DFT results

Task: estimate the SOGGA result for a sheet of InGaSSe.
Answer: IP 5.87 eV

Task: estimate the N12 result for a 2D sheet of ordered Hf0.75Ti0.25SSe.
Answer: IP 5.57 eV

Task: estimate the HSE result for the (001) surface of Tl2RuCl2Br4 [C2/m] (11.7 Å film).
Answer: IP 6.55 eV

Task: estimate the r²SCAN result for a Cr-for-W substitution in a sheet of WMo2S6 (1-in-4 replacement).
Answer: IP 6.06 eV

Q: What does HISS give for the ordered Sr0.5Ca0.5AgAs(11-20) surface [P-3m1] (11.1 Å thick layer)?
A: The IP is 4.15 eV.

Q: What does HISS give for the RbIn4I5(100) surface [I4/m] (10.9 Å thick layer)?
A: The IP is 5.43 eV.

Task: estimate the GGA-PBEsol result for the ordered Mg0.25Cd0.75S0.75Se0.25(11-20) surface [P3m1] (8.3 Å thick layer).
Answer: IP 6.10 eV

Q: What does r2SCAN+rVV10 give for the Pb3Sn2Se4Te(11-20) surface [R3m] (8.6 Å thick layer)?
A: The IP is 4.67 eV.

Q: What does HISS give for a 2D sheet of Ca2MnBr6?
A: The IP is 8.18 eV.

Q: What does r2SCAN+SOC give for the (010) surface of Ba2InPbP [P21/m] (9.5 Å film)?
A: The IP is 3.23 eV.

Task: estimate the rVV10 result for a 2D sheet of Ta2Cr2O11 [R-3m] (layer count 2).
Answer: IP 8.46 eV

Task: estimate the DFT-LDA result for the KBiSeTe(11-20) surface [R3m] (6.6 Å thick layer).
Answer: IP 4.57 eV

Task: estimate the r2SCAN+D3(BJ)-ATM result for a neutral vacant S site in a sheet of ordered GaTe0.5S0.5 (32 atoms per supercell).
Answer: IP 5.47 eV

Q: What does HISS give for a Br-for-I substitution in a sheet of CaTlTeI (1-in-9 replacement) (remark: doubtful)?
A: The IP is 6.68 eV.

Task: estimate the vdW-DF-C09 result for the (010) surface of NaO [Immm] (12.1 Å film).
Answer: IP 3.59 eV

Q: What does r²SCAN give for the LuBiO3(11-20) surface [R3c] (8.8 Å thick layer)?
A: The IP is 5.91 eV.

Task: estimate the vdW-DF2 result for the (100) surface of Zn5SeTe4 [I-4m2] (6.4 Å film).
Answer: IP 5.49 eV

Task: estimate the rev-vdW-DF2 result for a 2D sheet of tin(II) bromide (SnBr2) [P-3m1] (layer number N = 1).
Answer: IP 6.71 eV

Task: estimate the GGA-PBEsol result for a 2D sheet of HfSnS4 [P2_1/m] (layer count 2).
Answer: IP 6.50 eV

Task: estimate the r2SCAN+rVV10 result for the (010) surface of α-PbO2 [Pbcn] (11.9 Å film).
Answer: IP 7.65 eV

Task: estimate the DFT-LDA result for the ordered Ga0.2Al0.8N(110) surface [I4/m] (9.1 Å thick layer).
Answer: IP 5.13 eV

Q: What does HISS+SOC give for the ordered CdS0.5Te0.5(010) surface [Pmc2_1] (22.5 Å thick layer)?
A: The IP is 5.87 eV.

Q: What does HSE give for the ordered Mg0.2Zn0.8Se0.8Te0.2(010) surface [Cm] (4.1 Å thick layer)?
A: The IP is 6.43 eV.

Task: estimate the TPSS result for the B2NP(100) surface [P-4m2] (7.2 Å thick layer).
Answer: IP 4.83 eV

Task: estimate the GGA-PBEsol result for the Ag2GeS3(010) surface [Cc] (18.1 Å thick layer).
Answer: IP 5.65 eV

Q: What does HISS give for the (11-20) surface of Cd2Zn2S3Se [R3m] (6.0 Å film)?
A: The IP is 6.77 eV.

Task: estimate the HISS+SOC result for the ordered CsYS1.5Te0.5(11-20) surface [P3m1] (8.3 Å thick layer).
Answer: IP 4.39 eV

Q: What does r²SCAN give for a 2D sheet of ordered Mg0.5Zn0.5Sn2O3 (remark: doubtful)?
A: The IP is 5.32 eV.

Q: What does HSE give for the Ac2S2Te(10-11) surface [P-3m1] (11.1 Å thick layer)?
A: The IP is 3.17 eV.

Task: estimate the DFT-LDA result for the Pb2SnSSe2(100) surface [Imm2] (8.5 Å thick layer).
Answer: IP 4.69 eV

Task: estimate the HSE result for the (010) surface of YWN3 [Ama2] (7.2 Å film).
Answer: IP 5.32 eV

Task: estimate the BLYP+D3(BJ) result for a 2D sheet of LaFI2 [P6_3/mmc] (layer count 2).
Answer: IP 6.05 eV